Simulation summary

At the DFT-PBEsol level, a (001)-oriented surface of diamond-cubic Ge (10.0 Å film, hydrogen-capped) shows an electron affinity of 3.61 eV. At the DFT-PBEsol level, a (111)-oriented surface of α-Sn (11.3 Å film, hydrogen-capped) shows an electron affinity of 4.50 eV.